Relaxed structures from a DFT study of As on Si's site near the interface of Si4O5N2 on Si(001)

They can include metastable forms and reference structures, such as a clean host or a free molecule. Learned potentials proposed many of the starting structures, and made any amorphous part.

A periodic cell (AsH6N22O54Si153, charge +1), relaxed in r2SCAN:
236
Lattice="11.5491 0 0 0 11.5491 0 -0.5436 -0.5228 28.8671" pbc="T T T"
O 10.912 7.317 0.172
O 0.4 11.345 0.295
O 3.308 11.317 0.314
Si 10.306 11.399 0.507
Si 9.258 3.822 0.644
O 5.144 6.015 0.581
Si 4.575 7.53 0.643
Si 4.951 11.244 0.623
Si 2.226 3.543 0.698
Si 5.206 3.281 0.826
Si 9.457 7.45 1.018
Si 2.277 7.588 1.011
Si 1.853 11.337 1.114
Si 9.568 1.761 1.829
O 5.568 8.067 1.817
Si 5.467 5.236 2.034
Si 1.778 5.527 2.016
Si 9.546 9.577 1.976
Si 5.488 1.451 2.129
Si 1.844 1.804 2.247
Si 9.359 5.525 2.258
Si 5.535 9.654 2.284
Si 1.816 9.416 2.381
Si 7.578 1.719 3.272
Si 11.359 1.853 3.425
Si 11.397 5.549 3.438
Si 7.368 5.608 3.436
Si 7.608 9.651 3.399
Si 3.643 5.547 3.501
Si 11.339 9.448 3.519
Si 3.709 1.715 3.638
Si 3.69 9.554 3.737
Si 7.492 3.647 4.743
Si 7.49 7.612 4.718
Si 7.58 -0.069 4.827
Si 11.352 7.494 4.819
Si 11.363 11.438 4.791
Si 3.696 3.678 4.918
Si 11.376 3.696 4.871
Si 3.691 7.503 4.873
Si 3.643 11.434 5.053
Si 9.403 7.527 6.143
Si 9.476 -0.11 6.199
Si 1.745 3.677 6.243
Si 5.639 3.668 6.222
Si 9.41 3.696 6.171
Si 1.732 7.526 6.191
Si 5.631 7.55 6.19
Si 5.655 11.421 6.228
Si 1.669 11.429 6.257
Si 9.416 5.625 7.547
Si 1.706 9.469 7.538
Si 9.442 9.474 7.514
Si 1.722 1.775 7.617
Si 5.621 1.762 7.599
Si 9.452 1.789 7.577
Si 1.743 5.623 7.583
Si 5.645 5.622 7.558
Si 5.612 9.476 7.557
Si 3.676 1.75 8.927
Si 7.533 1.756 8.947
Si 3.695 5.63 8.921
Si 11.352 5.628 8.93
Si 3.645 9.493 8.875
Si 7.535 9.485 8.912
Si 11.355 9.481 8.907
Si 11.363 1.776 8.963
Si 7.53 5.627 8.954
Si -0.177 -0.165 10.315
Si 3.656 -0.171 10.287
Si 7.521 -0.164 10.322
Si -0.177 3.693 10.299
Si 3.682 3.675 10.265
Si 7.519 3.679 10.28
Si -0.175 7.584 10.276
Si 3.659 7.593 10.257
Si 7.53 7.58 10.284
Si 9.435 3.643 11.621
Si 1.769 3.657 11.64
Si 5.596 3.684 11.633
Si 9.461 7.604 11.631
Si 5.581 7.659 11.613
Si 1.761 -0.172 11.69
Si 5.563 -0.162 11.665
Si 9.453 -0.157 11.684
Si 1.746 7.558 11.657
Si 9.478 5.613 12.845
Si 5.535 5.695 12.851
Si 5.561 1.757 13.019
Si 1.754 5.586 12.965
Si 1.745 1.754 13.062
Si 9.441 1.759 13.058
Si 1.803 9.461 13.081
Si 5.614 9.522 13.113
Si 9.447 9.493 13.076
Si 7.513 5.775 14.046
Si -0.216 5.437 14.251
Si 3.692 5.673 14.312
Si -0.185 1.708 14.442
Si 7.478 1.724 14.383
Si 3.673 1.811 14.44
Si -0.153 9.418 14.398
Si 3.712 9.459 14.53
Si 7.554 9.623 14.516
Si 7.325 3.858 15.289
Si -0.127 7.364 15.527
Si 7.525 7.549 15.595
Si -0.184 -0.24 15.809
Si 3.737 -0.102 15.82
Si -0.265 3.612 15.837
Si 3.61 3.807 15.75
Si 3.731 7.474 15.876
Si 7.621 -0.016 16.057
Si 9.066 3.858 16.749
Si 5.62 4.444 16.805
Si 9.485 7.085 16.773
Si 1.681 6.88 16.929
Si 1.747 0.174 17.025
H 1.729 1.673 17.043
Si 5.774 6.797 16.951
Si 1.7 4.373 17.064
Si 5.583 -0.045 17.315
N 9.284 5.428 17.411
Si 9.68 -0.043 17.472
O 8.306 2.761 17.787
O 1.364 7.842 18.234
O 5.365 10.109 18.219
N 5.655 1.341 18.437
O 6.04 3.953 18.354
N 9.773 7.633 18.416
O 10.245 1.118 18.525
O 6.271 6.971 18.514
O 9.471 10.237 18.467
Si 6.903 2.6 18.611
O 1.978 3.716 18.555
Si 9.7 6.005 18.943
Si 1.845 -0.054 19.359
Si 9.383 8.935 19.42
O 11.13 5.436 19.46
N 3.559 -0.106 19.624
O 3.412 8.665 19.569
Si 4.426 9.936 19.558
Si 1.803 8.374 19.688
Si 4.541 1.317 19.793
Si 7.132 7.057 19.884
Si 10.869 1.325 20.025
N 1.046 1.488 19.954
Si 1.924 3.038 20.029
N 7.797 8.658 20.016
O 7.405 2.319 20.118
N 8.484 5.919 20.124
N 1.182 9.991 20.058
N 3.487 2.527 20.571
O 1.353 7.101 20.685
O 7.558 -0.307 20.809
Si 0.449 5.698 20.809
O 10.363 9.028 20.769
O 5.408 9.698 20.823
O 10.598 0.002 20.91
O 10.145 2.508 20.882
H 6.153 6.827 20.948
O 1.327 4.293 20.982
Si 7.013 9.739 21.067
Si 7.044 1.178 21.234
Si -0.111 10.2 21.172
N 5.366 1.153 21.351
Si 9.016 5.641 21.721
N 10.752 5.864 22.028
H 2.89 0.539 22.096
Si 3.88 1.619 22.07
Si 9.244 2.669 22.239
O 8.629 4.157 22.238
O 7.998 1.645 22.458
O 8.121 6.683 22.582
O 7.322 9.268 22.606
O 0.525 10.39 22.671
Si 7.243 7.816 23.313
O 5.659 7.412 23.373
O 10.174 2.433 23.544
O 3.957 2.057 23.647
H 1.288 4.759 23.699
Si 10.964 6.169 23.704
O 10.809 7.753 24.064
Si 1.022 10.899 24.146
H 7.082 4.403 24.323
N 0.873 5.463 24.297
O 3.24 8.089 24.328
O 2.525 -0.061 24.364
O 9.681 5.536 24.493
O 0.074 0.564 24.65
Si 4.72 7.509 24.683
Si 3.596 1.044 24.905
Si 10.469 1.64 24.9
N 7.851 7.756 24.922
N 0.892 9.495 25.112
N 7.125 4.956 25.169
Si 8.395 6.098 25.312
Si 10.917 8.775 25.321
O 4.922 0.27 25.419
O 4.601 6.022 25.376
O 9.802 9.936 25.423
Si 2.216 8.526 25.527
O 9.219 0.939 25.634
N 5.387 8.615 25.82
O 11.001 2.836 25.913
Si 1.414 5.576 25.917
Si 7.066 8.831 26.033
N 7.279 10.554 26.021
O 3.038 1.952 26.13
Si 5.745 5.145 26.162
O 1.83 7.095 26.21
Si 8.902 11.014 26.252
O 2.46 4.452 26.406
O 2.972 9.399 26.642
Si 5.934 -0.085 26.652
O 10.902 7.941 26.71
N 5.11 3.671 26.79
N 8.88 6.163 26.946
Si 3.425 3.277 27.01
N 0.047 5.326 27.012
Si 4.461 9.101 27.17
O 6.495 1.293 27.298
As -0.373 3.664 27.36
O 6.303 6.024 27.42
Si 10.437 6.582 27.44
O 7.462 8.38 27.552
O 9.23 11.007 27.84
Si 6.09 2.745 27.925
N 5.109 10.533 27.881
Si 7.624 6.797 27.956
O 0.722 2.704 28.199
O 4.364 7.876 28.202
O 9.907 3.737 28.428
O 7.473 3.413 28.452
H 1.213 7.306 28.522
N 3.19 2.984 28.722

A periodic cell (AsH6N22O54Si153, net moment 1 μB), relaxed in r2SCAN:
236
Lattice="11.5491 0 0 0 11.5491 0 -0.5436 -0.5228 28.8671" pbc="T T T"
O 10.899 7.315 0.15
O 0.417 11.301 0.328
O 3.312 11.298 0.343
Si 9.33 3.848 0.523
Si 10.326 11.406 0.505
O 5.127 6.006 0.561
Si 4.554 7.52 0.63
Si 4.955 11.242 0.64
Si 5.096 3.263 0.801
Si 2.136 3.358 0.766
Si 2.258 7.512 1.015
Si 9.458 7.455 1.001
Si 1.86 11.288 1.15
Si 9.613 1.794 1.786
O 5.564 8.052 1.795
Si 5.437 5.211 2.007
Si 1.765 5.435 2.011
Si 9.555 9.576 1.97
Si 5.491 1.456 2.128
Si 9.386 5.505 2.203
Si 5.543 9.633 2.28
Si 1.899 1.7 2.377
Si 1.822 9.35 2.383
Si 7.61 1.716 3.234
Si 11.364 1.826 3.439
Si 11.394 5.534 3.431
Si 7.38 5.569 3.381
Si 7.618 9.626 3.392
Si 3.631 5.52 3.492
Si 11.342 9.427 3.519
Si 3.77 1.658 3.711
Si 3.699 9.517 3.737
Si 7.503 3.631 4.723
Si 7.497 7.573 4.689
Si 7.589 -0.08 4.803
Si 11.353 7.472 4.817
Si 11.364 11.414 4.798
Si 3.712 3.66 4.926
Si 11.379 3.682 4.868
Si 3.696 7.468 4.872
Si 3.674 11.373 5.091
Si 9.402 7.503 6.133
Si 1.751 3.663 6.239
Si 5.658 3.653 6.219
Si 9.414 3.68 6.165
Si 1.735 7.509 6.188
Si 5.644 7.52 6.179
Si 5.689 11.386 6.242
Si 9.474 11.416 6.195
Si 1.677 11.408 6.259
Si 9.42 5.608 7.544
Si 1.711 9.449 7.539
Si 9.44 9.451 7.509
Si 5.632 1.743 7.593
Si 1.729 1.759 7.612
Si 9.454 1.77 7.569
Si 1.749 5.608 7.582
Si 5.659 5.603 7.559
Si 5.635 9.441 7.561
Si 3.685 1.737 8.92
Si 7.54 1.741 8.947
Si 3.703 5.617 8.918
Si 11.357 5.614 8.927
Si 3.656 9.476 8.869
Si 7.546 9.46 8.922
Si 11.356 9.465 8.902
Si 11.367 1.762 8.955
Si 7.54 5.613 8.958
Si -0.174 -0.178 10.309
Si 3.663 -0.184 10.282
Si 7.526 -0.179 10.321
Si -0.173 3.679 10.293
Si 3.688 3.662 10.261
Si 7.525 3.664 10.279
Si -0.172 7.571 10.275
Si 3.665 7.581 10.256
Si 7.539 7.561 10.294
Si 1.773 3.648 11.634
Si 9.441 3.632 11.619
Si 5.6 3.674 11.63
Si 5.586 7.649 11.614
Si 9.47 7.594 11.638
Si 1.765 -0.182 11.684
Si 5.567 -0.171 11.663
Si 9.459 -0.167 11.683
Si 1.75 7.551 11.656
Si 9.484 5.601 12.845
Si 5.538 5.684 12.849
Si 5.565 1.749 13.017
Si 1.757 5.577 12.961
Si 1.747 1.746 13.057
Si 9.445 1.75 13.056
Si 1.804 9.456 13.081
Si 5.617 9.516 13.114
Si 9.452 9.487 13.08
Si 7.517 5.769 14.041
Si -0.211 5.432 14.25
Si 3.694 5.665 14.309
Si -0.183 1.706 14.441
Si 7.481 1.72 14.383
Si 3.675 1.808 14.436
Si -0.151 9.42 14.406
Si 3.713 9.457 14.529
Si 7.558 9.623 14.518
Si 7.328 3.855 15.286
Si -0.126 7.359 15.526
Si 7.528 7.545 15.587
Si -0.184 -0.233 15.817
Si 3.737 -0.101 15.818
Si -0.263 3.61 15.837
Si 3.611 3.803 15.75
Si 3.732 7.47 15.869
Si 7.623 -0.014 16.063
Si 9.066 3.859 16.748
Si 5.623 4.445 16.8
Si 9.484 7.082 16.772
Si 5.776 6.799 16.945
Si 1.684 6.876 16.925
Si 1.75 0.186 17.025
H 1.736 1.685 17.031
Si 1.701 4.371 17.066
Si 5.581 -0.037 17.315
N 9.281 5.428 17.413
Si 9.682 -0.027 17.488
O 8.303 2.76 17.78
O 1.371 7.844 18.223
O 5.358 10.116 18.213
O 6.043 3.96 18.35
N 5.652 1.349 18.434
N 9.765 7.636 18.41
O 6.272 6.984 18.504
O 9.476 10.24 18.464
O 10.234 1.129 18.551
Si 6.903 2.605 18.611
O 1.975 3.717 18.556
Si 9.687 6.01 18.948
Si 1.84 -0.043 19.358
Si 9.38 8.938 19.418
O 11.118 5.443 19.462
N 3.555 -0.095 19.619
O 3.41 8.673 19.566
Si 4.421 9.947 19.555
Si 1.8 8.379 19.68
Si 4.538 1.329 19.795
Si 7.123 7.073 19.884
N 1.039 1.494 19.962
Si 1.916 3.048 20.036
N 7.79 8.675 20.009
N 1.175 9.996 20.032
Si 10.861 1.33 20.056
O 7.409 2.333 20.116
N 8.468 5.934 20.122
N 3.481 2.536 20.572
O 1.344 7.11 20.675
O 7.559 -0.286 20.799
Si 0.43 5.712 20.818
O 10.367 9.022 20.758
O 5.407 9.718 20.815
O 10.596 -0.007 20.918
O 10.153 2.504 20.935
H 6.128 6.85 20.932
O 1.313 4.305 20.979
Si 7.013 9.761 21.063
Si 7.051 1.198 21.24
Si -0.106 10.192 21.166
N 5.369 1.171 21.346
Si 8.995 5.665 21.732
N 10.729 5.896 22.026
H 2.904 0.54 22.092
Si 3.883 1.629 22.074
O 8.604 4.175 22.223
Si 9.243 2.696 22.291
O 7.996 1.661 22.468
O 8.081 6.719 22.557
O 7.316 9.3 22.599
O 0.564 10.362 22.642
Si 7.22 7.849 23.317
O 5.632 7.461 23.364
O 3.957 2.073 23.643
O 10.136 2.52 23.619
H 1.277 4.807 23.678
Si 10.942 6.201 23.712
O 10.783 7.782 24.084
Si 1.003 10.918 24.125
H 7.048 4.414 24.348
N 0.874 5.529 24.261
O 3.228 8.156 24.314
O 2.502 -0.029 24.354
O 0.019 0.57 24.539
O 9.627 5.571 24.452
Si 4.697 7.556 24.681
Si 3.569 1.072 24.909
N 7.821 7.791 24.919
Si 10.506 1.7 24.959
N 0.867 9.535 25.112
N 7.085 4.991 25.178
Si 8.365 6.125 25.314
Si 10.89 8.817 25.336
O 4.89 0.302 25.442
O 4.575 6.07 25.371
O 9.773 9.98 25.391
Si 2.198 8.575 25.52
O 9.238 0.985 25.671
N 5.368 8.655 25.822
Si 1.353 5.634 25.912
O -0.375 2.765 25.978
Si 7.048 8.874 26.037
N 7.269 10.601 26.03
O 2.992 2.002 26.102
Si 5.705 5.186 26.173
O 1.827 7.148 26.192
Si 8.902 11.056 26.253
O 2.43 4.515 26.397
O 2.958 9.454 26.631
Si 5.919 -0.049 26.667
O 10.846 8.027 26.742
N 5.057 3.717 26.812
N -0.035 5.406 26.892
N 8.838 6.227 26.936
Si 3.36 3.322 27.005
Si 4.437 9.133 27.172
O 6.466 1.337 27.307
O 6.266 6.072 27.425
Si 10.42 6.603 27.404
As -0.15 3.602 27.489
O 7.42 8.427 27.563
O 9.247 10.991 27.84
Si 6.034 2.78 27.945
N 5.1 10.556 27.893
Si 7.597 6.84 27.952
O 9.815 3.684 28.161
O 4.311 7.907 28.205
O 7.389 3.446 28.536
H 1.201 7.259 28.53
O 0.376 2.237 28.678
N 3.066 2.949 28.696

A periodic cell (AsH6N22O54Si153, net moment 1 μB), relaxed in r2SCAN:
236
Lattice="11.5491 0 0 0 11.5491 0 -0.5436 -0.5228 28.8671" pbc="T T T"
O 10.882 7.412 0.212
O 0.373 11.317 0.306
O 3.288 11.312 0.316
Si 10.272 11.38 0.477
Si 2.242 3.548 0.643
Si 9.303 3.843 0.612
O 5.17 6.029 0.596
Si 4.568 7.53 0.646
Si 4.934 11.252 0.615
Si 5.259 3.301 0.828
Si 9.429 7.469 1.031
Si 2.263 7.566 0.998
Si 1.832 11.329 1.119
Si 9.522 1.759 1.817
O 5.541 8.079 1.834
Si 5.485 5.249 2.048
Si 1.785 5.507 1.999
Si 9.509 9.589 1.985
Si 5.48 1.458 2.126
Si 1.826 1.814 2.221
Si 9.363 5.527 2.241
Si 5.513 9.668 2.285
Si 1.799 9.399 2.368
Si 7.563 1.701 3.277
Si 11.336 1.843 3.398
Si 11.4 5.547 3.418
Si 7.384 5.611 3.438
Si 7.584 9.66 3.41
Si 3.638 5.552 3.494
Si 11.321 9.446 3.509
Si 3.687 1.718 3.619
Si 3.668 9.555 3.734
Si 7.486 3.642 4.737
Si 7.487 7.614 4.72
Si 7.562 -0.068 4.842
Si 11.366 3.69 4.848
Si 11.347 7.488 4.806
Si 11.353 11.438 4.779
Si 3.688 3.68 4.907
Si 3.688 7.503 4.869
Si 3.628 11.442 5.043
Si 9.402 7.528 6.139
Si 9.47 -0.113 6.195
Si 1.734 3.675 6.229
Si 5.631 3.665 6.214
Si 9.407 3.693 6.161
Si 1.726 7.527 6.183
Si 5.626 7.551 6.189
Si 5.636 11.42 6.231
Si 1.657 11.431 6.251
Si 9.412 5.622 7.539
Si 1.702 9.47 7.532
Si 9.441 9.473 7.513
Si 1.715 1.777 7.61
Si 5.612 1.764 7.597
Si 9.449 1.787 7.571
Si 1.735 5.621 7.573
Si 5.638 5.619 7.553
Si 5.605 9.475 7.557
Si 3.669 1.751 8.924
Si 7.529 1.755 8.942
Si 3.688 5.628 8.914
Si 7.526 5.625 8.947
Si 11.348 5.627 8.925
Si 3.638 9.491 8.874
Si 7.532 9.485 8.909
Si 11.354 9.481 8.905
Si 11.359 1.776 8.96
Si -0.177 -0.164 10.313
Si 3.654 -0.171 10.286
Si 7.52 -0.164 10.319
Si -0.178 3.693 10.296
Si 3.678 3.675 10.262
Si 7.517 3.678 10.275
Si -0.176 7.582 10.273
Si 3.654 7.591 10.254
Si 7.528 7.578 10.279
Si 9.433 3.642 11.618
Si 1.767 3.657 11.639
Si 5.594 3.683 11.628
Si 9.46 7.603 11.628
Si 5.579 7.657 11.608
Si 1.761 -0.173 11.69
Si 5.562 -0.162 11.663
Si 9.453 -0.158 11.683
Si 1.744 7.556 11.657
Si 9.479 5.612 12.843
Si 5.536 5.693 12.848
Si 5.563 1.758 13.017
Si 1.754 5.585 12.966
Si 1.746 1.754 13.062
Si 9.442 1.759 13.056
Si 1.803 9.46 13.081
Si 5.614 9.521 13.111
Si 9.448 9.492 13.075
Si 7.514 5.774 14.043
Si -0.215 5.436 14.251
Si 3.695 5.671 14.312
Si -0.184 1.707 14.442
Si 7.48 1.726 14.384
Si 3.676 1.81 14.438
Si -0.152 9.418 14.399
Si 3.714 9.457 14.53
Si 7.556 9.623 14.516
Si 7.332 3.86 15.291
Si -0.122 7.362 15.529
Si 7.53 7.547 15.593
Si -0.181 -0.239 15.811
Si 3.741 -0.102 15.819
Si -0.262 3.611 15.837
Si 3.615 3.805 15.75
Si 3.737 7.472 15.877
Si 7.624 -0.015 16.058
Si 9.073 3.86 16.753
Si 5.626 4.444 16.806
Si 9.49 7.083 16.776
Si 1.687 6.875 16.93
Si 1.753 0.177 17.024
H 1.733 1.676 17.033
Si 5.784 6.797 16.954
Si 1.706 4.369 17.067
Si 5.586 -0.045 17.318
N 9.298 5.428 17.418
Si 9.684 -0.039 17.477
O 8.309 2.758 17.782
O 1.376 7.833 18.235
O 5.37 10.108 18.218
N 5.657 1.341 18.436
O 6.047 3.951 18.353
N 9.778 7.638 18.412
O 10.25 1.119 18.53
O 6.29 6.972 18.512
O 9.469 10.238 18.465
Si 6.908 2.596 18.612
O 1.987 3.709 18.553
Si 9.712 6.011 18.951
Si 1.852 -0.055 19.358
Si 9.386 8.936 19.422
O 11.141 5.45 19.474
N 3.567 -0.107 19.622
O 3.421 8.663 19.569
Si 4.435 9.935 19.561
Si 1.813 8.369 19.69
Si 4.547 1.317 19.8
Si 7.143 7.059 19.892
Si 10.875 1.323 20.033
N 1.053 1.485 19.952
Si 1.93 3.038 20.033
N 7.8 8.664 20.019
N 1.187 9.987 20.04
O 7.415 2.314 20.114
N 8.498 5.93 20.128
N 3.492 2.525 20.574
O 1.364 7.103 20.691
O 7.566 -0.305 20.814
Si 0.455 5.7 20.834
O 10.374 9.023 20.761
O 5.417 9.703 20.824
O 10.608 -0.006 20.908
O 10.155 2.506 20.888
H 6.15 6.825 20.941
O 1.332 4.29 20.978
Si 7.022 9.741 21.081
Si 7.056 1.181 21.241
Si -0.098 10.192 21.167
N 5.376 1.159 21.353
Si 9.027 5.655 21.735
H 2.909 0.53 22.094
Si 3.889 1.619 22.081
N 10.762 5.863 22.052
Si 9.253 2.688 22.247
O 8.615 4.164 22.207
O 8.012 1.653 22.459
O 8.121 6.711 22.557
O 7.331 9.275 22.615
O 0.561 10.361 22.648
Si 7.246 7.818 23.328
O 5.659 7.429 23.36
O 3.958 2.061 23.65
O 10.177 2.497 23.555
H 1.155 4.55 23.823
Si 10.969 6.113 23.755
Si 1.01 10.9 24.136
O 10.851 7.684 24.166
N 0.846 5.363 24.34
O 3.251 8.121 24.296
O 2.506 -0.037 24.364
H 7.125 4.353 24.367
O 9.632 5.5 24.454
O 0.025 0.551 24.566
Si 4.715 7.511 24.672
Si 3.586 1.054 24.917
Si 10.457 1.66 24.898
N 7.842 7.739 24.933
N 0.887 9.507 25.109
N 7.13 4.946 25.185
Si 8.404 6.077 25.339
O 9.782 9.932 25.341
O 4.913 0.269 25.414
O 4.617 6.024 25.353
Si 10.918 8.782 25.365
Si 2.214 8.526 25.502
O 9.175 0.902 25.558
N 5.374 8.606 25.822
O 10.959 2.727 26.028
Si 1.379 5.542 25.968
Si 7.052 8.816 26.04
N 7.256 10.537 26.006
O 3.045 1.959 26.143
O 1.855 7.087 26.143
Si 5.742 5.142 26.159
Si 8.885 10.987 26.2
O 2.535 4.499 26.401
Si 5.928 -0.087 26.647
O 2.963 9.397 26.629
N 5.124 3.666 26.789
O 10.837 8.092 26.819
Si 3.422 3.297 27.022
N 8.906 6.18 26.961
N 0.133 5.527 27.123
Si 4.446 9.099 27.165
O 6.499 1.285 27.297
O 6.305 6.032 27.411
Si 10.461 6.642 27.474
O 7.446 8.38 27.561
As 10.862 2.182 27.727
O 9.219 10.934 27.796
Si 6.131 2.759 27.908
N 5.094 10.536 27.877
Si 7.629 6.795 27.955
O 0.892 2.78 28.105
O 4.355 7.888 28.214
O 7.535 3.426 28.384
O 10.078 3.559 28.53
H 1.208 7.284 28.501
N 3.252 3.006 28.746

A periodic cell (AsH6N22O54Si153, charge -1), relaxed in r2SCAN:
236
Lattice="11.5491 0 0 0 11.5491 0 -0.5436 -0.5228 28.8671" pbc="T T T"
O 10.716 4.495 0.179
O 10.917 7.372 0.197
O 0.384 11.375 0.323
O 3.3 11.355 0.32
Si 10.291 11.465 0.527
Si 2.108 3.578 0.557
O 5.151 6.058 0.609
Si 4.945 11.289 0.611
Si 9.323 3.944 0.747
Si 4.574 7.569 0.654
Si 5.184 3.332 0.817
Si 9.469 7.477 1.026
Si 2.26 7.617 0.987
Si 1.842 11.389 1.124
Si 9.538 1.824 1.855
O 5.515 8.102 1.877
Si 1.722 5.545 1.962
Si 9.533 9.613 1.972
Si 5.469 1.499 2.126
Si 5.426 5.27 2.062
Si 1.81 1.879 2.206
Si 5.513 9.702 2.292
Si 9.264 5.609 2.354
Si 1.805 9.447 2.364
Si 7.557 1.75 3.279
Si 11.342 1.881 3.421
Si 11.36 5.604 3.426
Si 7.593 9.69 3.401
Si 3.569 5.59 3.481
Si 7.289 5.682 3.504
Si 11.328 9.483 3.514
Si 3.667 1.761 3.609
Si 3.662 9.598 3.739
Si 7.461 3.683 4.749
Si 11.349 -0.076 4.787
Si 7.548 -0.032 4.832
Si 11.335 7.529 4.819
Si 7.439 7.676 4.757
Si 3.667 3.72 4.901
Si 11.358 3.738 4.853
Si 3.661 7.539 4.867
Si 3.611 -0.063 5.041
Si 9.381 7.563 6.141
Si 5.62 -0.098 6.224
Si 9.456 -0.083 6.19
Si 1.721 3.708 6.233
Si 5.606 3.698 6.217
Si 9.393 3.727 6.159
Si 1.71 7.565 6.193
Si 5.583 7.599 6.212
Si 1.647 -0.09 6.258
Si 9.397 5.653 7.537
Si 1.688 9.501 7.542
Si 9.42 9.505 7.512
Si 1.701 1.806 7.612
Si 5.593 1.791 7.594
Si 9.434 1.816 7.566
Si 1.725 5.652 7.575
Si 5.619 5.651 7.554
Si 5.572 9.518 7.57
Si 3.653 1.771 8.925
Si 7.513 1.777 8.934
Si 7.511 5.649 8.942
Si 3.673 5.651 8.918
Si 11.333 5.65 8.921
Si 3.616 9.521 8.89
Si 7.511 9.51 8.906
Si 11.334 9.506 8.904
Si 11.342 1.798 8.956
Si -0.194 -0.143 10.311
Si 3.635 -0.146 10.294
Si 7.504 -0.142 10.314
Si -0.193 3.714 10.29
Si 3.665 3.694 10.26
Si 7.504 3.698 10.265
Si -0.192 7.603 10.268
Si 3.64 7.612 10.258
Si 7.512 7.599 10.273
Si 1.753 3.669 11.633
Si 5.584 3.695 11.62
Si 9.417 3.655 11.609
Si 9.444 7.617 11.622
Si 5.568 7.67 11.605
Si 1.741 -0.158 11.691
Si 5.549 -0.15 11.659
Si 9.436 -0.144 11.678
Si 1.728 7.569 11.653
Si 9.464 5.622 12.833
Si 5.528 5.702 12.839
Si 5.555 1.768 13.008
Si 9.427 1.771 13.047
Si 1.74 5.595 12.959
Si 1.73 1.766 13.058
Si 1.787 9.47 13.077
Si 5.604 9.53 13.106
Si 9.434 9.502 13.069
Si 7.503 5.779 14.039
Si -0.231 5.435 14.238
Si 3.687 5.673 14.297
Si -0.202 1.709 14.432
Si 7.469 1.727 14.377
Si 3.668 1.814 14.424
Si -0.168 9.419 14.395
Si 3.701 9.459 14.519
Si 7.545 9.625 14.512
Si 7.321 3.86 15.28
Si -0.137 7.357 15.516
Si 7.523 7.548 15.591
Si 3.607 3.805 15.734
Si -0.196 -0.237 15.803
Si 3.734 -0.1 15.801
Si -0.277 3.608 15.826
Si 3.733 7.469 15.861
Si 7.617 -0.016 16.052
Si 9.058 3.847 16.745
Si 5.616 4.443 16.793
Si 9.481 7.068 16.77
Si 1.683 6.852 16.895
Si 1.745 0.189 16.996
H 1.723 1.687 16.996
Si 1.697 4.354 17.049
Si 5.776 6.796 16.95
Si 5.576 -0.05 17.301
N 9.281 5.414 17.409
Si 9.674 -0.058 17.479
O 8.297 2.742 17.771
O 1.381 7.803 18.201
O 5.365 10.096 18.193
O 6.036 3.944 18.336
N 5.641 1.333 18.417
N 9.775 7.615 18.403
O 9.459 10.204 18.443
O 1.983 3.692 18.532
O 6.279 6.965 18.508
O 10.233 1.07 18.559
Si 6.891 2.587 18.599
Si 9.699 5.99 18.946
Si 1.845 -0.07 19.32
Si 9.388 8.912 19.413
O 11.129 5.428 19.458
O 3.429 8.637 19.54
Si 4.432 9.918 19.538
N 3.558 -0.128 19.594
Si 1.818 8.343 19.651
Si 4.532 1.299 19.784
N 1.046 1.465 19.93
Si 7.136 7.047 19.89
Si 1.917 3.019 20.015
N 7.801 8.65 20.009
N 1.181 9.96 19.954
Si 10.873 1.277 20.059
O 7.383 2.312 20.103
N 8.484 5.914 20.12
N 3.48 2.506 20.555
O 1.361 7.084 20.655
O 10.389 8.99 20.736
O 7.56 -0.308 20.785
Si 0.444 5.685 20.821
O 5.418 9.69 20.798
O 10.118 2.457 20.874
H 6.138 6.82 20.935
O 10.673 -0.048 20.964
O 1.317 4.271 20.952
Si 7.023 9.736 21.063
Si -0.047 10.125 21.148
Si 7.036 1.172 21.228
N 5.356 1.127 21.332
Si 9.018 5.642 21.733
N 10.75 5.866 22.03
H 2.879 0.517 22.072
Si 3.871 1.596 22.067
O 8.611 4.148 22.192
Si 9.237 2.661 22.252
O 7.972 1.647 22.451
O 8.108 6.709 22.542
O 7.334 9.28 22.597
O 0.732 10.145 22.572
Si 7.259 7.828 23.327
O 5.673 7.441 23.378
O 10.168 2.463 23.523
O 3.961 2.026 23.632
Si 10.97 6.146 23.733
H 0.92 4.447 23.932
O 10.828 7.727 24.105
Si 1.085 10.784 24.059
O -0.003 0.385 24.229
N 0.851 5.394 24.295
O 3.272 8.107 24.343
O 2.549 -0.095 24.369
H 7.108 4.379 24.389
O 9.63 5.528 24.438
Si 4.753 7.543 24.706
Si 10.723 1.645 24.815
Si 3.617 1.019 24.912
N 7.875 7.776 24.922
N 0.921 9.458 25.12
N 7.124 4.988 25.194
Si 8.411 6.105 25.339
O 4.97 0.259 25.389
O 4.635 6.075 25.415
Si 10.945 8.745 25.378
O 9.832 9.91 25.484
O 9.465 0.965 25.648
O 0.102 2.653 25.62
Si 2.221 8.456 25.551
N 5.433 8.671 25.821
Si 1.326 5.478 25.964
Si 7.123 8.892 26.03
N 7.346 10.622 26.018
O 3.127 1.927 26.148
Si 5.758 5.179 26.202
O 1.807 7.02 26.162
Si 8.994 -0.465 26.252
O 2.52 4.463 26.369
Si 5.974 -0.045 26.648
O 2.979 9.318 26.683
N 5.138 3.706 26.829
O 10.93 7.917 26.759
Si 3.431 3.29 27.006
N 0.005 5.234 27.033
N 8.904 6.178 26.962
As 10.803 3.473 27.239
Si 4.495 9.121 27.175
O 6.497 1.337 27.313
O 6.328 6.069 27.448
Si 10.5 6.508 27.47
O 7.505 8.426 27.546
O 9.225 -0.482 27.864
N 5.114 10.577 27.872
Si 6.159 2.806 27.958
Si 7.663 6.84 27.956
O 0.647 2.745 28.12
O 4.455 7.921 28.244
O 7.589 3.424 28.447
H 1.216 7.367 28.496
N 3.169 3.009 28.718
